Computed values

When Ir(CH<sub>2</sub>CHCH<sub>2</sub>)<sub>3</sub>* → Ir(CH<sub>2</sub>CHCH<sub>2</sub>)<sub>2</sub>(CH<sub>2</sub>CCH<sub>2</sub>)* + H* on Ir(111) already carrying 3.7 × 10¹⁴ NH/cm² (A = 1.61 nm²) is calculated with harmonic transition-state theory on RPBE//rev-vdW-DF2 (remark: counts from the reactant's rearranged layer; the top may be too high, as its layer is in a higher form than the reactant's; the search may have missed a lower arrangement of the layer; the barrier may be too low, as DFT didn't follow the whole path; any barrier to entering the layer is left out; may be too fast, as any rise to the separated fragments isn't counted), the log10 of the reactive uptake coefficient at 300 °C, excluding site blocking by the layer is -19.0. When the loss of one Br atom from adsorbed MoBr<sub>4</sub> to the Mo(110) surface, leaving MoBr<sub>3</sub>* and Br*, at a hydrogen precoverage of 10.7 atoms per nm² (A = 1.12 nm²) is calculated with harmonic transition-state theory on optB88-vdW//rev-vdW-DF2 (remark: the same calculation in rev-vdW-DF2 missed its lab check on clean surfaces' barriers; any barrier to entering the layer is left out; may be too fast, as any rise to the separated fragments isn't counted), the log10 of the reactive uptake coefficient at 300 °C, excluding site blocking by the layer is 0.0. When the reaction (CH3)2NNH2* → CH3N(CH2)NH2* + H* on Ru(0001) precovered with 1.9 (MeCp) per nm² (1.59 nm² cell) is calculated with harmonic transition-state theory on rev-vdW-DF2 (remark: this method missed its lab check on clean surfaces' barriers; any barrier to entering the layer is left out; may be too fast, as any rise to the separated fragments isn't counted), the log10 of the reactive uptake coefficient at 300 °C, excluding site blocking by the layer is 0.0. We ran harmonic transition-state theory on RPBE//rev-vdW-DF2 on (CH<sub>3</sub>)<sub>3</sub>CNH<sub>2</sub>* → CH<sub>3</sub>C(CH<sub>2</sub>)(CH<sub>3</sub>)NH<sub>2</sub>* + H* on Rh(111) already carrying 3.0 × 10¹⁴ PF<sub>3</sub>/cm² (A = 1.01 nm²) (remark: any barrier to entering the layer is left out; may be too fast, as any rise to the separated fragments isn't counted) and found that its log10 of the reactive uptake coefficient at 300 °C, excluding site blocking by the layer is -13.7. When Cl loss from adsorbed NiCl<sub>2</sub> to give NiCl* and Cl* on the Al/Ni termination of NiAl(110) in the presence of preadsorbed Ni (22.4 atoms nm⁻²) (A = 0.94 nm²) is calculated with harmonic transition-state theory on RPBE//rev-vdW-DF2 (remark: the saddle has no imaginary mode on a rigid slab; the surface itself rearranges; the program warned about an electronic state; the layer rearranges into a higher form than its reference, and a lower one may exist; the saddle is mainly another motion than the bond's breaking), the common logarithm of the reaction probability per molecule striking the surface from the gas at 300 °C is 0.0. We ran harmonic transition-state theory on RPBE//rev-vdW-DF2 on the reaction TiI4* → TiI3* + I* on Al-terminated γ-TiAl(110) precovered with 3.7 CH3CH(CH2)CH3 per nm² (A = 1.37 nm²) (remark: the surface itself rearranges; the layer rearranges into a higher form than its reference, and a lower one may exist; may include a further rebuilding of the surface; may be too fast, as any rise to the separated fragments isn't counted; DFT didn't follow the whole path) and found that its log10 of the reactive uptake coefficient at 300 °C, excluding site blocking by the layer is -39.0. When the reaction Cu(P(CH3)3)(acac)* → Cu(P(CH3)3)* + acac* on Al-terminated θ-CuAl2(001) precovered with 5.5 CH3 per nm² (1.83 nm² cell, acac: acetylacetonate) is calculated with harmonic transition-state theory on RPBE//rev-vdW-DF2 (remark: the surface itself rearranges; the layer rearranges into a higher form than its reference, and a lower one may exist; only an estimate, as no saddle converged; may be too fast, as any rise to the separated fragments isn't counted), the log10 of the reactive uptake coefficient at 300 °C, excluding site blocking by the layer is -13.8. We ran harmonic transition-state theory on r²SCAN+rVV10//rev-vdW-DF2 on TiBr<sub>4</sub>* → TiBr<sub>3</sub>* + Br* on Si-terminated C54-TiSi<sub>2</sub>(111) with 17.6 H/nm² preadsorbed (A = 1.36 nm²) (remark: the same calculation in rev-vdW-DF2 missed its lab check on clean surfaces' barriers; the layer has a lower arrangement that the search missed; the surface itself rearranges; the search may have missed a lower arrangement of the layer; may include a further rebuilding of the surface; may be too fast, as any rise to the separated fragments isn't counted) and found that its log10 of the reactive uptake coefficient at 300 °C, excluding site blocking by the layer is -6.4. We ran harmonic transition-state theory on RPBE//rev-vdW-DF2 on the reaction NiCp(NO)* → Ni(NO)* + (Cp)* on Ni/Si-terminated NiSi(111) precovered with 5.2 Cl per nm² (A = 1.16 nm²) (remark: the saddle has no imaginary mode on a rigid slab; the surface itself rearranges; the layer rearranges into a higher form than its reference, and a lower one may exist; the search may have missed a lower arrangement of the layer; a lower path may have been missed; DFT didn't follow the whole path; may be too fast, as any rise to the separated fragments isn't counted) and found that its log10 of the reactive uptake coefficient at 300 °C, excluding site blocking by the layer is -28.0. When the surface step Co(CO)<sub>3</sub>(NO)(ads) → Co(CO)<sub>2</sub>(NO)(ads) + CO(ads) on Co/Si-terminated CoSi(100) with a preadsorbed I coverage of 4.3 nm⁻² (A = 1.17 nm²) is calculated with harmonic transition-state theory on RPBE//rev-vdW-DF2 (remark: the barrier may be far too high, as the top wasn't joined to the reactant; any barrier to entering the layer is left out; no saddle, as the path falls straight to the products; may be too fast, as any rise to the separated fragments isn't counted), the log10 of the reactive uptake coefficient at 300 °C, excluding site blocking by the layer is -20.5. We ran harmonic transition-state theory on optB88-vdW//rev-vdW-DF2 on the reaction SiH3N(CH3)2* → SiH2N(CH3)2* + H* on Si-terminated TaSi2(10-12) precovered with 3.9 N(CH3)2 per nm² (1.53 nm² cell) (remark: the same calculation in rev-vdW-DF2 missed its lab check on clean surfaces' barriers; the layer rearranges into a higher form than its reference, and a lower one may exist; any barrier to entering the layer is left out; no saddle, as the path falls straight to the products; may be too fast, as any rise to the separated fragments isn't counted) and found that its log10 of the reactive uptake coefficient at 300 °C, excluding site blocking by the layer is -3.5. We ran harmonic transition-state theory on optB88-vdW//rev-vdW-DF2 on the HCl* → Cl* + H* step on Si-terminated CoSi<sub>2</sub>(111) carrying a preadsorbed chlorine density of 9.9 per nm² (A = 1.12 nm²) (remark: the same calculation in rev-vdW-DF2 missed its lab check on clean surfaces' barriers; the layer has a lower arrangement that the search missed; the surface itself rearranges; counts from the reactant's rearranged layer; may include a further rebuilding of the surface) and found that its log10 of the reactive uptake coefficient at 300 °C, excluding site blocking by the layer is -10.2. We ran harmonic transition-state theory on RPBE//rev-vdW-DF2 on SiH<sub>3</sub>N(CH<sub>3</sub>)<sub>2</sub>* → N(CH<sub>3</sub>)<sub>2</sub>* + SiH<sub>3</sub>* on NiSi<sub>2</sub>(111) with Si termination and a CH<sub>2</sub>CHCH<sub>2</sub> precoverage of 5.2 per nm² (A = 1.15 nm²) (remark: the layer has a lower arrangement that the search missed; the barrier may be too high, as the path starts above the reactants' lowest state; the surface itself rearranges; the search may have missed a lower arrangement of the layer; the path may rise further; only an estimate, as no saddle converged; may be too fast, as any rise to the separated fragments isn't counted) and found that its log10 of the reactive uptake coefficient at 300 °C, excluding site blocking by the layer is -40.0.